Simulation summary

| Formula | Case | Method | Remark | Result |
|---|---|---|---|---|
| amorphous Ga-Zn oxide (Ga:Zn = 1:5) | Zn atom (bonded to 5 O; 3.72 Å from the defect) at an O vacancy (charge 0; the missing O was bonded to 1 Ga and 3 Zn; nearest metals Zn at 1.5 Å, Zn at 1.6 Å, Zn at 1.6 Å, Ga at 2.6 Å and Zn at 3.2 Å) | HSE06 on r2SCAN geometries | such values missed their lab check; a learned potential made the glass | zinc-67 quadrupolar coupling C_Q -9.2 MHz |
| amorphous InGaZnO_x (In/Ga/Zn molar ratio 1/3/6) | Zn atom (bonded to 4 O; 3.72 Å from the defect) at interstitial H (charge -1; as a hydroxyl; nearest metals Zn at 2.3 Å, Zn at 2.5 Å, Ga at 2.6 Å, Ga at 2.6 Å and Zn at 2.7 Å) | HSE06 on r2SCAN geometries | such values missed their lab check; a learned potential made the glass; it may ionize in a larger cell; metals trap two of the electrons, and in HSE06 such forms are almost never as stable as charge +1 | zinc-67 quadrupolar coupling C_Q 18.6 MHz |
| amorphous indium-zinc oxide (1:2 In:Zn) | Zn atom (with a share of the trapped electrons; neighbours O at 1.98, 2.02 and 2.06 Å; nearest metal In at 2.71 Å; 1.79 Å from the defect) at an O vacancy with one H 3.9 Å away (charge -1; as H on metal; the missing O was bonded to 1 In and 3 Zn; the metals nearest to the vacant site are In at 1.7 Å, Zn at 1.8 Å, In at 2.4 Å, In at 2.5 Å and Zn at 3.2 Å) | r2SCAN | such values missed their lab check; a learned potential made the glass; it may ionize in a larger cell; metals trap two of the electrons, and in HSE06 such forms are almost never as stable as charge +1; includes a lasting rearrangement of the glass | zinc-67 quadrupolar coupling C_Q -12.4 MHz; EFG tensor asymmetry 0.57 |
| amorphous InGaZnO_x (In/Ga/Zn molar ratio 5/1/6) | Zn atom (neighbours O at 1.93, 1.93 and 1.95 Å; H at 1.68 Å; nearest metal In at 3.15 Å; 1.68 Å from the defect) at interstitial H (charge -1; as H on metal; nearest metals Zn at 1.7 Å, In at 1.9 Å, Zn at 2.2 Å, Zn at 3.3 Å and In at 3.5 Å) | LAK on r2SCAN geometries | such values missed their lab check; a learned potential made the glass; usually not the lowest form at this charge; the sign means little, as η is near 1 | zinc-67 quadrupolar coupling C_Q -13.0 MHz; EFG tensor asymmetry 0.95 |
| amorphous Ga-Zn oxide (Ga:Zn = 5:1) | Zn atom (bonded to 4 O at 1.96 to 2.07 Å), defect-free, quenched sample 8 | r2SCAN with semicore states | such values missed their lab check; a learned potential made the glass; the sign means little, as η is near 1 | zinc-67 quadrupolar coupling C_Q 19.2 MHz |
| amorphous indium-zinc oxide (5:1 In:Zn) | Zn atom (bonded to 5 O at 1.98 to 2.49 Å), quenched structure 7, no defects | r2SCAN with semicore states | such values missed their lab check; a learned potential made the glass | zinc-67 quadrupolar coupling C_Q -17.4 MHz |
| amorphous InGaZnO_x (In/Ga/Zn molar ratio 1/1/4) | Zn atom (with a share of the trapped electrons; neighbours O at 1.96, 1.99 and 2.04 Å; nearest metal Zn at 2.48 Å; 2.11 Å from the defect) at an O vacancy with one H 3.8 Å away (charge -1; as H on metal; the missing O was bonded to 1 In, 1 Ga and 2 Zn; the metals nearest to the vacant site are Zn at 1.6 Å, In at 1.6 Å, Zn at 2.1 Å, Zn at 2.4 Å and Ga at 2.9 Å) | r2SCAN | such values missed their lab check; a learned potential made the glass; it may ionize in a larger cell; metals trap two of the electrons, and in HSE06 such forms are almost never as stable as charge +1 | zinc-67 quadrupolar coupling C_Q 27.0 MHz; EFG tensor asymmetry 0.16 |
| amorphous In-Zn oxide (In:Zn = 1:3) | Zn atom (bonded to 4 O and 1 H; to 5 O without the defect; 2.13 Å from the defect) at an O vacancy holding two H (charge 0; as two H on metals; the missing O was bonded to 1 In and 3 Zn; nearest metals In at 2.0 Å, Zn at 2.1 Å, Zn at 2.1 Å, Zn at 2.3 Å and In at 3.3 Å) | LAK on r2SCAN geometries | such values missed their lab check; a learned potential made the glass | zinc-67 quadrupolar coupling C_Q -19.5 MHz |
| amorphous gallium-zinc oxide (1:1 Ga:Zn) | Zn atom (bonded to 4 O at 1.94 to 2.08 Å), quenched structure 3, no defects | r2SCAN with semicore states | such values missed their lab check; a learned potential made the glass | zinc-67 quadrupolar coupling C_Q 13.1 MHz |
| amorphous gallium-zinc oxide (1:2 Ga:Zn) | Zn atom (bonded to 4 O; 3.38 Å from the defect) (the higher in coupling of 2 such) at an O vacancy holding one H (charge +1; as H on metal; the missing O was bonded to 1 Ga and 2 Zn; nearest metals Ga at 1.8 Å, Zn at 1.9 Å, Zn at 2.4 Å, Zn at 3.3 Å and Zn at 3.4 Å) | HSE06 on r2SCAN geometries | such values missed their lab check; a learned potential made the glass | zinc-67 quadrupolar coupling C_Q 32.9 MHz |
| amorphous indium-zinc oxide (1:5 In:Zn) | Zn atom (bonded to 4 O; 3.19 Å from the defect) at two interstitial H from a split H2 (charge 0; as one H on metal and a hydroxyl; the metals nearest to either H are Zn at 1.6 Å, Zn at 2.4 Å, Zn at 2.5 Å, In at 2.6 Å and In at 2.7 Å) | HSE06 on r2SCAN geometries | such values missed their lab check; a learned potential made the glass; includes a lasting rearrangement of the glass | zinc-67 quadrupolar coupling C_Q -28.3 MHz |
| amorphous indium-zinc oxide (2:1 In:Zn) | Zn atom (bonded to 5 O; 3.20 Å from the defect) at interstitial H (charge -1; as a hydroxyl; nearest metals In at 2.5 Å, Zn at 2.5 Å, In at 2.6 Å, In at 2.7 Å and In at 3.0 Å) | LAK on r2SCAN geometries | such values missed their lab check; a learned potential made the glass; it may ionize in a larger cell; metals trap two of the electrons, and in HSE06 such forms are almost never as stable as charge +1 | zinc-67 quadrupolar coupling C_Q -21.5 MHz |
| amorphous InGaZnO_x (In/Ga/Zn molar ratio 3/1/2) | Zn atom (neighbours O at 1.88, 1.93, 1.99 and 2.11 Å; nearest metal Ga at 3.14 Å; 2.43 Å from the defect) at interstitial H (charge +1; as a hydroxyl; nearest metals Zn at 2.4 Å, In at 2.5 Å, Zn at 2.7 Å, In at 2.8 Å and Ga at 2.8 Å) | HSE06 on r2SCAN geometries | such values missed their lab check; a learned potential made the glass | zinc-67 quadrupolar coupling C_Q 25.3 MHz; EFG tensor asymmetry 0.48 |
| amorphous InGaZnO_x (In/Ga/Zn molar ratio 1/3/2) | Zn atom (bonded to 4 O; 2.66 Å from the defect) at interstitial H (charge -1; as a hydroxyl; nearest metals Zn at 2.7 Å, Ga at 2.7 Å, Ga at 2.9 Å, In at 2.9 Å and Ga at 3.2 Å) | r2SCAN | such values missed their lab check; a learned potential made the glass; metals trap two of the electrons, and in HSE06 such forms are almost never as stable as charge +1 | zinc-67 quadrupolar coupling C_Q -15.6 MHz; EFG tensor asymmetry 0.87 |
| amorphous indium-zinc oxide (1:1 In:Zn) | Zn atom (bonded to 4 O at 1.90 to 2.06 Å), quenched structure 5, no defects | LAK on r2SCAN geometries | such values missed their lab check; a learned potential made the glass | zinc-67 quadrupolar coupling C_Q -23.6 MHz |
| amorphous InGaZnO_x (In/Ga/Zn molar ratio 3/2/1) | Zn atom (with a share of the trapped electrons; neighbours O at 1.94, 2.00 and 2.19 Å; nearest metal Ga at 2.53 Å; 1.48 Å from the defect) at an O vacancy (charge 0; the missing O was bonded to 1 In, 1 Ga and 1 Zn; nearest metals Zn at 1.5 Å, Ga at 1.7 Å, In at 2.5 Å, In at 3.1 Å and Ga at 3.4 Å) | HSE06 on r2SCAN geometries | such values missed their lab check; a learned potential made the glass | zinc-67 quadrupolar coupling C_Q 25.4 MHz; EFG tensor asymmetry 0.77 |
| amorphous In-Ga-Zn oxide (In:Ga:Zn = 4:1:1) | Zn atom (bonded to 4 O; 2.31 Å from the defect) at an O vacancy holding two H (charge 0; as two H on metals; the missing O was bonded to 3 In; nearest metals In at 2.1 Å, In at 2.2 Å, In at 2.2 Å, In at 3.0 Å and In at 3.4 Å) | r2SCAN | such values missed their lab check; a learned potential made the glass | zinc-67 quadrupolar coupling C_Q 23.0 MHz; EFG tensor asymmetry 0.49 |
| amorphous gallium-zinc oxide (2:1 Ga:Zn) | Zn atom (bonded to 4 O; 3.30 Å from the defect) at interstitial H (charge +1; as a hydroxyl; nearest metals Ga at 2.3 Å, Ga at 2.6 Å, Ga at 2.7 Å, Ga at 3.1 Å and Ga at 3.3 Å) | LAK on r2SCAN geometries | such values missed their lab check; a learned potential made the glass; includes a lasting rearrangement of the glass | zinc-67 quadrupolar coupling C_Q -20.1 MHz |
| amorphous InGaZnO_x (In/Ga/Zn molar ratio 2/1/3) | Zn atom (bonded to 4 O; 3.81 Å from the defect) at an O vacancy (charge 0; the missing O was bonded to 2 In, 1 Ga and 1 Zn; nearest metals In at 2.3 Å, In at 2.4 Å, Zn at 2.5 Å, Ga at 3.0 Å and Zn at 3.2 Å) | HSE06 on r2SCAN geometries | such values missed their lab check; a learned potential made the glass; the sign means little, as η is near 1 | zinc-67 quadrupolar coupling C_Q -20.4 MHz |
| amorphous InGaZnO4 quenched at 270 K/ps | Zn atom (bonded to 4 O; to 5 O without the defect; 1.87 Å from the defect) at an O vacancy (charge +2; the missing O was bonded to 1 In, 1 Ga and 1 Zn; nearest metals Zn at 1.9 Å, In at 2.2 Å, Zn at 2.5 Å, Ga at 3.1 Å and Zn at 3.4 Å) | r2SCAN | such values missed their lab check; a learned potential made the glass; includes a lasting rearrangement of the glass | zinc-67 quadrupolar coupling C_Q 36.8 MHz; EFG tensor asymmetry 0.30 |
| amorphous InGaZnO_x (In/Ga/Zn molar ratio 1/1/2) | Zn atom (neighbours O at 1.99, 1.99 and 2.02 Å; H at 1.66 Å; nearest metal Zn at 2.66 Å; 1.66 Å from the defect) at an O vacancy holding one H (charge -1; as H on metal; the missing O was bonded to 2 Ga and 1 Zn; nearest metals Ga at 1.5 Å, Ga at 1.7 Å, Zn at 2.1 Å, Zn at 3.2 Å and Zn at 3.4 Å) | LAK on r2SCAN geometries | such values missed their lab check; a learned potential made the glass; metals trap two of the electrons, and in HSE06 such forms are almost never as stable as charge +1 | zinc-67 quadrupolar coupling C_Q 20.4 MHz; EFG tensor asymmetry 0.83 |
| amorphous InGaZnO_x (In/Ga/Zn molar ratio 1/2/1) | Zn atom (bonded to 4 O; 3.27 Å from the defect) at interstitial H (charge -1; as a hydroxyl; nearest metals Ga at 2.3 Å, Ga at 2.3 Å, Zn at 2.8 Å, Zn at 3.0 Å and In at 3.0 Å) | LAK on r2SCAN geometries | such values missed their lab check; a learned potential made the glass; metals trap two of the electrons, and in HSE06 such forms are almost never as stable as charge +1; includes a lasting rearrangement of the glass | zinc-67 quadrupolar coupling C_Q 18.1 MHz |
| amorphous InGaZnO_x (In/Ga/Zn molar ratio 2/3/1) | Zn atom (bonded to 4 O; 3.38 Å from the defect) at an O vacancy holding two H (charge +2; as one H on metal and a hydroxyl; the missing O was bonded to 2 In and 1 Ga; nearest metals Ga at 1.8 Å, In at 2.1 Å, In at 2.5 Å, Ga at 2.9 Å and Zn at 3.1 Å) | LAK on r2SCAN geometries | such values missed their lab check; a learned potential made the glass | zinc-67 quadrupolar coupling C_Q 10.0 MHz |
| amorphous In-Ga-Zn oxide (In:Ga:Zn = 2:1:2) | Zn atom (bonded to 4 O at 1.92 to 2.04 Å), defect-free, quenched sample 5 | r2SCAN with semicore states | such values missed their lab check; a learned potential made the glass | zinc-67 quadrupolar coupling C_Q 21.6 MHz |
| amorphous InGaZnO_x (In/Ga/Zn molar ratio 1/4/1) | Zn atom (bonded to 4 O; 2.73 Å from the defect) at interstitial H (charge -1; as a hydroxyl; nearest metals Ga at 2.4 Å, Ga at 2.6 Å, Zn at 2.7 Å, Ga at 2.8 Å and In at 3.0 Å) | LAK on r2SCAN geometries | such values missed their lab check; a learned potential made the glass; it may ionize in a larger cell; metals trap two of the electrons, and in HSE06 such forms are almost never as stable as charge +1 | zinc-67 quadrupolar coupling C_Q 16.9 MHz |